We ran harmonic transition-state theory on RPBE//rev-vdW-DF2 on (CH3)3CNH2(ads) → CH3C(CH2)(CH3)NH2(ads) + H(ads) on Ru(0001) at a PF3 precoverage of 2.9 nm⁻² (in-plane cell area 1.02 nm²) (remark: any barrier to entering the layer is left out; may be too fast, as any rise to the separated fragments isn't counted) and found that its log10 of the reaction probability per collision from the gas (300 °C, if the layer doesn't block it) is -11.5.
We ran harmonic transition-state theory on RPBE//rev-vdW-DF2 on RhCl(PF3)2(ads) → Rh(PF3)2(ads) + Cl(ads) on Rh(211) at a CH3 precoverage of 7.9 nm⁻² (in-plane cell area 1.78 nm²) (remark: the barrier may be too high, as the path starts above the reactants' lowest state; the saddle has no imaginary mode on a rigid slab; the layer rearranges into a higher form than its reference, and a lower one may exist; the search may have missed a lower arrangement of the layer; may be too fast, as any rise to the separated fragments isn't counted) and found that its log10 of the reaction probability per collision from the gas (300 °C, if the layer doesn't block it) is -35.6.
We ran harmonic transition-state theory on RPBE//rev-vdW-DF2 on the reaction Co(tmeda)Cl2* → CoCl2* + tmeda* on Co/Si-terminated CoSi(100) precovered with 10.2 H per nm² (1.56 nm² cell, tmeda: tetramethylethylenediamine) (remark: the barrier may be too high, as the path starts above the reactants' lowest state; only an estimate, as no saddle converged; may be too fast, as any rise to the separated fragments isn't counted) and found that its log10 of the reaction probability per collision from the gas (300 °C, if the layer doesn't block it) is -21.8.
When the reaction Al(CH3)3* → Al(CH3)2* + CH3* on Al-terminated Al3Ta(110) precovered with 5.7 I per nm² (1.4 nm² cell) is calculated with harmonic transition-state theory on r2SCAN+rVV10//rev-vdW-DF2 (remark: the same calculation in rev-vdW-DF2 missed its lab check on clean surfaces' barriers; any barrier to entering the layer is left out; only an estimate, as no saddle converged), the log10 of the reaction probability per collision from the gas (300 °C, if the layer doesn't block it) is -3.5.
We ran harmonic transition-state theory on rev-vdW-DF2 on the dissociation of TaI5* into TaI4* and I* on the Si-terminated TaSi2(10-12) surface precovered with 11.8 Si atoms/nm² (in-plane cell area 1.53 nm²) (remark: this method missed its lab check on clean surfaces' barriers; the saddle has no imaginary mode on a rigid slab; may be too fast, as any rise to the separated fragments isn't counted) and found that its log10 of the reaction probability per collision from the gas (300 °C) is 0.0.
We ran harmonic transition-state theory on RPBE//rev-vdW-DF2 on Ni(CH2CHCH2)2(ads) → Ni(CH2CHCH2)(ads) + CH2CHCH2(ads) on NiSi2(111) (Si termination, I precoverage 5.2 nm⁻²) (in-plane cell area 1.15 nm²) (remark: may be too fast, as any rise to the separated fragments isn't counted) and found that its log10 of the reaction probability per collision from the gas (300 °C, if the layer doesn't block it) is -12.5.
We ran harmonic transition-state theory on RPBE//rev-vdW-DF2 on the reaction NiCp(NO)* → Ni(Cp)* + NO* on Ni/Si-terminated NiSi(111) precovered with 2.6 Si per nm² (in-plane cell area 1.16 nm²) (remark: may be too fast, as any rise to the separated fragments isn't counted) and found that its log10 of the reaction probability per collision from the gas (300 °C) is -3.1.
We ran harmonic transition-state theory on optB88-vdW//rev-vdW-DF2 on the reaction RhF6* → RhF5* + F* on Si-terminated MnP-type RhSi(011) (axes b < a < c) precovered with 12.6 H per nm² (1.58 nm² cell) (remark: the same calculation in rev-vdW-DF2 missed its lab check on clean surfaces' barriers; any barrier to entering the layer is left out; may be too fast, as any rise to the separated fragments isn't counted) and found that its log10 of the reaction probability per collision from the gas (300 °C, if the layer doesn't block it) is 0.0.